crystal	symmetry	theory	average distance from the K site to its first coordination shell [Å]
Ba2YK5S6	C2/m	GGA-PBEsol	3.259